initially bare RuAl(110), after adsorbing 23.9 O per nm², removal of one surface atom as Ru(g), 1.00 nm² cell / rev-vdW-DF2//r²SCAN+rVV10 (remark: not checked against measurements; a rebuilt layer, which a real surface needn't reach; an upper bound; r2SCAN+rVV10's magnetism here may be an artefact) / energy cost of removal at the easiest site found, with any ligands abstracted from the surface: 8.47 eV
perovskite SrTiO$_3$ with 1 Sr replaced by La and 1 Ti by Ga in a supercell of 8 formula units, SQS, no configurational averaging, zero stress, space group: P1, pseudocubic axes: a ≤ b ≤ c / LDA (remark: the same calculation in PBEsol on the r2SCAN+rVV10 structure missed its lab check) / ε$_∞$,aa: 5.97 / high-frequency dielectric constant along b: 6.00 / high-frequency relative permittivity parallel to the c axis: 6.05
gas-phase dissociation Si(OH)(OMe)2 → Si(OH)(OMe) + OCH3 / ωB97M-V//ωB97X-D3(BJ) (remark: not checked against measurements) / energy required to break the bond at T = 0 K: 2.61 eV
gas-phase ion-pair formation e⁻ + SnH2(OH) → SnH2⁺ (as loosely held pieces) + OH⁻ + e⁻ / PBE0-D3(BJ)//ωB97X-D3(BJ) (remark: not checked against measurements) / thermochemical threshold at 0 K: 8.89 eV
clean (10$\bar{1}$0)-oriented GaN surface, O atom (bonded to C, and to Ga of the surface) of intact adsorbed acetic acid, θ = 1.01 nm⁻² / r²SCAN ΔSCF on r²SCAN+rVV10 geometries (remark: not checked against measurements; at best metastable, as a reacted form is lower) / ΔE$_B$(O 1s) relative to C-bonded O in AcOH gas: -2.99 eV / O 1s binding-energy shift excluding final-state relaxation, relative to O bound to C in gaseous AcOH: -0.59 eV / O 1s BE shift due to final-state effects, referenced to O bound to C in AcOH vapor: -2.40 eV
a-InGaZnO$_4$ (6.9 OH/nm²), reaction O-H* + Ru(tmm)(CO)3 → O-Ru(CO)3(tmm·H)* (Ru(tmm)(CO)3 = tricarbonyl(trimethylenemethane)ruthenium), cell footprint 1.16 nm² / r²SCAN+rVV10 (remark: not checked against measurements; one patch of a glass that a learned potential made; the slab has a lower form) / reaction energy from the separated reactants to the adsorbed products: -0.78 eV
polar orthorhombic (Pca2_1) ZrO$_2$, Al on 3.12% of cation sites, Gd on 3.12% of cation sites, compensating O vacancies on 1.56% of O sites, cell relaxed to zero stress, single Zr$_{30}$AlGdO$_{63}$ SQS, lowest-energy polarization inversion path found with no imposed uniformity, 32 f.u. / r²SCAN+rVV10 (remark: 4f levels left out) / volume per cation site at the transition state: 34.16 Å³ / calculated bandgap (at the transition state): 4.34 eV
amorphous SiO$_2$ bearing 2.1 trimethylsiloxy groups and 2.1 OH groups per nm², etch step (*O)3Si(OH) + HF(g) → (*O)3SiF + H2O(g) (HF replacing OH), four-coordinate Si site, Si-O = 1.60/1.61/1.62/1.65 Å in the initial state, 1.62 Å bond dissociates, 1.45 nm² periodic cell / r²SCAN+rVV10 (remark: one patch of a glass that a learned potential made; one site of one small amorphous model) / vibrational zero-point correction to ΔE‡ with respect to the pre-reaction adsorption complex: -0.07 eV / ΔZPE (separated reactants → TS): 0.02 eV / ZPE(adsorbed reactant state) − ZPE(separated reactants): 0.09 eV / ZPE correction to the reaction energy (separated reactants → separated products): 0.01 eV
bcc W(110) / δ-Ni2Si(010) junction, written bottom/top, 9:2 surface unit cells matched, mismatch strain up to 2.1%, each crystal twisted by 6° from the previous one (close-packed rows) / LAK + Landauer transport (remark: the same calculation in r2SCAN missed its lab check on sharp joins of pure metals; an idealized interface) / Sharvin-corrected specific resistance: 2.73 fΩ m² / average probability that an electron coming from the lower W is reflected: 65.3 % / mean electron reflection probability for incidence from the upper Ni$_2$Si: 65.5 % / Landauer G/A: 0.2399 ×10¹⁵ S/m²
unfunctionalized TiN(100), ordered monolayer of the phosphonic acid C8H19O3P (R-PO(OH)2 → RPO3H* + ½ H2, R = octyl), 3.74 molecules/nm², 1 per cell / rev-vdW-DF2 (remark: this kind of calculation missed its lab check) / height of the monolayer's topmost atom above that of the uncoated surface, excluding hydrogen atoms: 9.6 angstrom
beta-Si$_3$N$_4$, silicon-site titanium, charge -2, spin 1, about Cs symmetry, nucleus: Ti with 5 N at 1.96 to 2.67 Å, part of the defect and with the most spin / DD-PBE0 on HSE06 geometries (remark: transition-metal guests' couplings missed their lab check; much of the isotropic part may be the PAW potential's error; the orbital term is left out, and may be large) / ⁴⁷Ti isotropic hyperfine coupling constant: 29.9 MHz
a-TiO$_2$ (4.1 OH/nm²), reaction Ru(tmm)(CO)3 → Ru(tmm)(CO)2* + CO (Ru(tmm)(CO)3 = tricarbonyl(trimethylenemethane)ruthenium) at a full inhibitor layer of ethanol (bound by EtOH + OH* → C2H5O* + H2O; 4.1 per nm²), less one molecule per cell,, at a gas pressure of 10 Pa, in a 1.46 nm² simulation cell / transition-state theory on optB88-vdW//r²SCAN+rVV10 (remark: not checked against measurements; an unconfirmed saddle; one patch of a glass that a learned potential made; with estimated vibrations) / log10(k/s⁻¹) from the adsorbed state at 250 °C: -2.5
amorphous Al$_2$O$_3$ bearing 7.2 OH per nm², with adsorbed SiH$_2$Cl$_2$, non-dissociative adsorption, θ = 0.90 nm⁻² / rev-vdW-DF2//r²SCAN+rVV10 (remark: not checked against measurements; one small patch, and a learned potential made the glass; the surface is metastable, as it has a lower form; a bond of the surface opens) / E$_{ad}$ (negative values indicate attraction to the surface): -0.94 eV
F⁻ attack on a Si(OH)$_3$-OSi(OSiH$_3$)$_3$ cluster representing SiO$_2$ with Si–O bond rupture in aqueous medium, 3 added explicit waters, c(etchant) = 1 mol/L, along the associative path / LC-ωPBE-D3(BJ)/SMD//B3LYP-D4 (remark: this method missed its lab check; the change with temperature is unreliable) / log10 of the Eyring rate constant per bond (s⁻¹) at 80 °C and 1 M etchant: 2.9
La6Pd13Zn4 (space group Im-3m), r2SCAN structure / r2SCAN / ρ₀ × λ, isotropic constant electron mean free path: 27.8 ×10⁻¹⁶ Ω m²
amorphous indium gallium zinc oxide with an atomic ratio of In:Ga:Zn = 10:1:1, O atom (bonded to 3 In; 3.95 Å from the defect) at interstitial H (charge -1; as a hydroxyl; nearest metals Zn at 2.3 Å, Ga at 2.4 Å, In at 2.6 Å, In at 2.6 Å and In at 2.9 Å) / r2SCAN (remark: such values missed their lab check; a learned potential made the glass; it may ionize in a larger cell; metals trap two of the electrons, and in HSE06 such forms are almost never as stable as charge +1; includes a lasting rearrangement of the glass) / nuclear quadrupole coupling constant C_Q of ¹⁷O: 5.12 MHz / EFG asymmetry parameter η: 0.36